Computed values

HISS run on one extra H2O molecule (intact or dissociated into two OH groups) in amorphous In-Ga-Zn-O (In:Ga:Zn = 2:1:2), mean over sites beside voids (remark: a learned potential made the glass; not checked against measurements, and a related check on crystals missed) finished: total energy of the two-hydroxyl configuration minus that of the molecular configuration = -0.21 eV
transition-state theory on ωB97M(2)//PBE0-D3(BJ) with Lindemann falloff run on gas-phase reaction HCOOH → H2O + CO (remark: the same calculation in ωB97M-V missed its lab check on main-group rates) finished: log10 of the pressure-dependent rate constant in s⁻¹ at 300 °C and 100 Pa of N₂ = -13.0
scalar-relativistic r²SCAN run on isolated neutral Zn–Bi diatomic system, lowest electronic state found, spin-unrestricted (remark: spin-contaminated, so the true ground state's may differ) finished: number of unpaired electrons (n_α − n_β) at r = 0.4 Å = 1
HSE06 run on one H atom captured in an O vacancy in a-InGaZnO_x (In:Ga:Zn = 2:3:1), mean over 3 sites with 1 In + 2 Ga + 1 Zn around the site (remark: a learned potential made the glass; not checked against measurements; the RPA puts such levels lower in energy; some of its traps are shallow in r2SCAN, and may ionise in a larger cell) finished: (+1/-1) defect level below the bottom of the conduction band = -0.76 eV, energy separation E_C − E_T for the +1/-1 transition, each charge state having made any downhill hop = -0.79 eV
r²SCAN+rVV10 run on AlOF (amorphous), ligand transfer F* + BCl3 → Cl* + BFCl2, which hands Cl to a top Al atom (originally bonded to 4 F and 2 O), 1.39 nm² cell (remark: one site of one small amorphous model; the starting site has a lower form) finished: bond length of the newly formed Cl–Al bond in the product state = 2.60 Å
HSE06-D3(BJ)//r²SCAN+rVV10 run on α-cristobalite SiO₂(101) at a coverage of 4.9 Cl nm⁻², reaction HfCl4 → HfCl3* + Cl* (opening one of the surface's Si-O bonds), 1.63 nm² cell (remark: not checked against measurements) finished: final-state energy with products adsorbed, relative to reactants at infinite separation = 1.39 eV
DD-PBE0 on HSE06 geometries run on 4H-silicon carbide, Co_{Si} center, 4H polytype, charge -2, spin 3/2, on the hexagonal site of Si, about C3v symmetry, nucleus: C with 3 Si at 1.82 Å and 1 Co at 2.03 Å, 2.03 Å from the atom with the most spin finished: carbon-13 contact hyperfine coupling = 1.66 MHz, anisotropic ¹³C HFC A_aniso (A∥ = A_iso + 2A_aniso) = 1.96 MHz, Voronoi spin population of the atom = 0.054 electrons
HSE06-D3(BJ)//r²SCAN+rVV10 run on (100)-(2×1) Si₀.₅Ge₀.₅ with one H on each dimer atom, etch step (*Ge)2(*SiH)GeH + CH3(g) → (*Ge)2(*SiH)Ge• + CH4(g) (CH3• taking H), 1.22 nm² cell (remark: this method missed its lab check on barriers; no saddle was found; one random arrangement of the alloy; semilocal DFT tends to lower or remove radicals' barriers) finished: effective activation energy E_a,eff (largest uphill climb from any state to a later one, desorption included) = 0.18 eV
r2SCAN run on W at the Σ3 (110) twist grain boundary in bcc Mo, substituting on the most compressed Mo site, one solute atom per 0.84 nm² (remark: this method missed its lab check) finished: segregation energy from substitutional solution in bulk molybdenum (negative when the solute is bound) = 0.01 eV
RPBE//r²SCAN+rVV10 run on InF3(01-12), reaction In* + 3 F* + 2 HCOOH(g) → In vacancy + InF(HCOO)2(g) + 2 HF(g) at a top In atom (originally bonded to 6 F), 1.17 nm² cell (remark: r2SCAN+rVV10 missed its lab check on which materials etch) finished: net reaction energy per atom removed = 2.64 eV
rev-vdW-DF2 run on unmodified silver (111), ordered monolayer of the thiol C12H26S (R-SH → RS* + ½ H2, R = dodecyl) (remark: this kind of calculation missed its lab check; without the metal adatoms that real thiolates bind) finished: surface density that minimises the energy per adsorbed molecule (3.97, 4.63 and 5.56 compared) = 4.63 molecules/nm²
ωB97X-D3(BJ) run on gaseous GaMe2(CH2tBu)⁺, doublet, cation of: dimethyl(neopentyl)gallium finished: Hirshfeld partial charge on gallium = 0.62 e, Hirshfeld partial charge on each Me ligand = -0.02 e, Hirshfeld charge on the neopentyl ligand = 0.41 e, spin population (Hirshfeld) of the gallium atom = 0.15, Hirshfeld fragment spin population per methyl ligand = 0.05, Hirshfeld spin population on the neopentyl ligand = 0.74
r2SCAN run on Σ5 (430)/(100)[001] asymmetric tilt grain boundary in rock-salt TiN (remark: not checked against measurements) finished: W_sep (to plain, relaxed crystal faces) = 2.12 J m-2, bulk work of separation W_sep for the same planes as the GB = 4.17 J m-2
ωB97M-V//ωB97X-D3(BJ) run on the gas-phase dissociative electron attachment e⁻ + ZnMe(vinyl) → ZnMe⁻ + C2H3 (remark: not checked against measurements) finished: thermochemical threshold at 0 K = 2.69 eV
r2SCAN run on antipolar o-HfO₂ (Pbca) with uncompensated V_O on 1.56% of O sites, clamped to the polar phase's (111) plane at +2% biaxial strain, in its own lowest orientation, Hf32O63 cell (remark: not checked against measurements) finished: short lattice constant of the pseudocubic cell = 5.060 Å, second-longest pseudocubic lattice parameter = 5.091 Å, longest pseudocubic axis = 5.276 Å
r²SCAN+rVV10 run on Ge(100)-(2×1) with 0.5 ML OH and 0.5 ML H (one of each on every dimer, OH all on one side of the row), gain peak (mostly the antisymmetric C-H stretch of CH3 bonded to N; the 3rd highest in wavenumber of 3 such) in the infrared difference spectrum (after less before, reacting groups only, field normal to the surface, 20 cm-1 line width) of the step O-H* + Hf(NMe2)4 → O-Hf(NMe2)3* + HNMe2, 1.3 nm² cell (remark: not checked against measurements; this method's intensities are noisy on Si and Ge, and weak ones by twofold or more; the product may have lower forms) finished: IR intensity gained per cell (single-line equivalent at equal height) = 44 km/mol
PBE0-D3(BJ)//ωB97X-D3(BJ) run on gas-phase dissociative electron attachment e⁻ + GaMe(SH) → Ga(SH)⁻ + CH3 (remark: not checked against measurements) finished: thermochemical threshold at 0 K = 0.85 eV
optB88-vdW//r²SCAN+rVV10 run on amorphous Al₂O₃ with 7.2 OH per 100 Å² of surface, tetrakis(dimethylamido)titanium adsorbed, 1.11 nm² cell (remark: not checked against measurements; one patch of a glass that a learned potential made; the slab has a lower form) finished: molecular adsorption energy, E(surface + molecule) − E(surface) − E(molecule) = -1.73 eV
transition-state theory on r²SCAN+rVV10 run on a-Si₃N₄ surface bearing 4.3 NH₂ groups and 4.3 NH groups per nm², reaction [C4H11N]* + MoO2Cl2 → [C4H11N]·MoO2Cl2 at a full inhibitor layer of butylamine (bound by BuNH2 → C4H11N*; 1.7 per nm²), less one molecule per cell,, 1.16 nm² cell, gas at 10 Pa (remark: not checked against measurements; its edge-sharing tetrahedra may be unusually reactive; one patch of a glass that a learned potential made; the reference layer relaxed to a lower form; the slab has a lower form; with estimated vibrations) finished: log10 of the net rate per site in s⁻¹ at 250 °C, ignoring competing reactions = -7.0, log10 of the net rate per site in s⁻¹ at 400 °C, ignoring competing reactions = -4.1, log10 of the net rate per site in s⁻¹ at 550 °C, ignoring competing reactions = -3.3
ωB97M-V//ωB97X-D3(BJ) run on the gas-phase dissociative ionization e⁻ + Al(iPr)Cl → AlCl⁺ + iPr + 2 e⁻ (remark: not checked against measurements) finished: thermochemical threshold at 0 K = 10.20 eV
ωB97M-V/SMD//B3LYP-D4 run on H₃PO₄-mediated Ga–N bond scission in the GaN model cluster Ga(OH)₂(H₂O)-NH₂ in water, 3 further explicit waters, etchant at 1 mol/L, a path on which the metal first binds the new group (remark: this method missed its lab check; the change with temperature is unreliable; the metal has fewer neighbors than in many solids, so may react far more easily than its film; the metal may hold too few waters; ωB97M-V's barriers on metals are below measured ones) finished: largest free energy barrier at 80 °C measured from the reactants or any preceding minimum = 50.3 kJ/mol, log10(k_Eyring/s⁻¹) per bond at 80 °C with 1 mol/L etchant = 5.4, largest free energy barrier at 160 °C measured from the reactants or any preceding minimum = 55.2 kJ/mol, log10(k_Eyring/s⁻¹) per bond at 160 °C with 1 mol/L etchant = 6.3
RPBE on r²SCAN+rVV10 geometries run on one Hf atom on free-standing graphene with a trivacancy (remark: the same calculation in r2SCAN+rVV10 missed its lab check) finished: E_ads at the most favorable site, referenced to the isolated atom, positive for binding = 7.99 eV, energy of the transition state for crossing the sheet, with the free atom as zero = -7.90 eV, ΔE_min (ref. adatom on pristine sheet) = -7.10 eV, energy change from an adatom on the pristine sheet to the transition state for crossing the sheet = -7.02 eV
PBE0-D3(BJ) run on gaseous TiCl3(OMe) finished: dipole moment = 3.69 D, HOMO level = -9.08 eV, calculated HOMO/LUMO gap, ΔE_H-L = 6.19 eV, ZPE correction to the electronic energy = 121.2 kJ/mol, standard absolute molar entropy, 298 K = 402 J/(mol K), harmonic frequency of the strongest IR band = 1230 cm⁻¹
rev-vdW-DF2 run on saddle point for N migration into the Si-terminated (111) surface of NiSi₂, 2.0 N atoms/nm², between its most stable site up to 2.58 Å deep and that 2.58 to 5.16 Å deep finished: lower of the two N vibrational frequencies perpendicular to the path (host atoms fixed) = 401 cm⁻¹, wavenumber ν̃ of the higher of two localised N modes across the path in a static lattice = 823 cm⁻¹
scalar-relativistic CCSD(T) run on isolated neutral Na–Te diatomic system, lowest electronic state found, classical scattering by the repulsive part of the potential, by centre-of-mass energy (remark: not checked against measurements) finished: momentum-transfer cross section at 100 eV = 3.65 Å², momentum-transfer cross section at 300 eV = 2.21 Å², momentum-transfer cross section at 1000 eV = 1.10 Å²
PBEsol run on rutile SnO2 (P42/mnm), Na on Sn's site, charge -3 finished: Na–O distance to the 2 nearest O neighbors = 2.16 Å, k_stretch(Na–O) for the 2 nearest O atoms = 3.5 eV/Å², sodium–oxygen separation for the 3rd to 6th closest neighbouring oxygen atoms = 2.23 Å, k_stretch(Na–O) for the 3rd–6th nearest O = 2.4 eV/Å²
r²SCAN+rVV10//rev-vdW-DF2 run on flake-C13 adsorbed on Ir(111), flake-C13: three fused rings of six bare carbon atoms, around one that they share (remark: the same calculation in rev-vdW-DF2 missed its lab check) finished: formation energy (reference species: CH₄(g), H₂(g)) = 23.14 eV
DD-PBE0 on HSE06 geometries run on diamond cubic Si (Fd-3m), Au on Si's site next to interstitial H, charge -1, spin 1/2, about C1 symmetry, nucleus: Si with 4 Si at 2.36 to 2.37 Å, 5.95 Å from the atom with the most spin finished: Voronoi spin population of the atom = 0.039 electrons
transition-state theory on optB88-vdW//r²SCAN+rVV10 (no better than guessing on published processes) run on bare TiN(100) versus amorphous SiO2 with 4.1 OH per nm², initial uptake of bis(cyclopentadienyl)ruthenium after the inhibitor bis(dimethylamino)dimethylsilane (100 Pa; a layer with a one-molecule gap in each cell wherever it stays), precursor at 10 Pa (remark: r2SCAN+rVV10 missed its lab check on sticking probabilities; first steps on ideal surfaces, not a film's selectivity; one patch of a glass that a learned potential made; the slab has a lower form; this approach missed its lab check on selectivity; uptake on SiO2 may be too high; uptake on TiN(100) is rough) finished: log₁₀ of the uptake selectivity ratio, TiN(100) over SiO₂, at 150 °C = 16.1, log₁₀ of the uptake selectivity ratio, TiN(100) over SiO₂, at 250 °C = 13.2
HSE06 on r²SCAN geometries run on a-InGaZnO (In:Ga:Zn = 5:1:6), O atom (bonded to 1 In and 3 Zn; 3.89 Å from the defect) at interstitial H (charge +1; as a hydroxyl; nearest metals Zn at 2.3 Å, In at 2.4 Å, In at 2.5 Å, Zn at 2.6 Å and In at 3.0 Å) (remark: such values missed their lab check; a learned potential made the glass) finished: ¹⁷O NMR quadrupolar coupling parameter C_Q = 2.25 MHz
HSE06 (relaxed in HSE06) run on O_i in a-In-Ga-Zn-O (In:Ga:Zn = 2:1:1), at a site where it rests at charge 0 as a peroxide ion, with O bonded to In at 2.25 Å, In at 2.30 Å, In at 2.63 Å, and O bonded to In at 2.18 Å, In at 2.29 Å, In at 2.30 Å (remark: a learned potential made the glass; not checked against measurements, and a related check on crystals missed; one site in one model; includes a lasting rearrangement of the glass) finished: (0/-1) defect level below the bottom of the conduction band = 0.68 eV, (-1/-2) defect level below the bottom of the conduction band = 1.43 eV, (0/-2) defect level above the top of the valence band = 1.27 eV, (0/-1) defect level above the top of the valence band = 1.65 eV, (-1/-2) defect level above the top of the valence band = 0.89 eV
r²SCAN+rVV10 run on tetragonal (P42/nmc) Hf0.75Zr0.25O2 with Al on 12.5% of the cation sites and compensating vacancies on 3.12% of the O sites, stress-free, one quasi-random Hf21Zr7Al4O62 cell (remark: not checked against measurements; the tetragonal cell is distorted, and is tetragonal only on average) finished: average high-frequency dielectric constant ε_∞ = 4.58